Compound  System  Method  Remark  log10 of the site-normalised net rate (s⁻¹) at 150 °C, parallel reactions not considered  log10 of the site-normalised net rate (s⁻¹) at 250 °C, parallel reactions not considered  log10 of the site-normalised net rate (s⁻¹) at 350 °C, parallel reactions not considered
clean (110) surface of tungsten  reaction [C5H14NSi]* + AlCl3 → Cl* + [C5H14NSi]AlCl2* at a full inhibitor layer of (dimethylamino)trimethylsilane (bound by SiMe3(NMe2) → SiC5H14N* + ½ H2; 2.0 per nm²), 1.48 nm² cell, gas at 10 Pa  transition-state theory on optB88-vdW//r2SCAN+rVV10  not checked against measurements; a higher saddle may lie on the way; from a constrained structure, not a true saddle; other bonds change too; with estimated vibrations  -10.8  -6.3  -4.1
clean (0001) surface of ruthenium  reaction HfCpCl3 → Hf(C5H5)Cl2* + Cl* (HfCpCl3 = trichloro(cyclopentadienyl)hafnium) at a full inhibitor layer of aniline (bound by aniline → C6H6N* + ½ H2; 1.9 per nm²), 1.57 nm² cell, gas at 10 Pa  transition-state theory on optB88-vdW//r2SCAN+rVV10  not checked against measurements; an unconfirmed saddle; the inhibitors move aside, over an unknown barrier; the product can fall back, so it assumes a further step that takes 1 s; with estimated vibrations  -10.9  -8.7  -7.2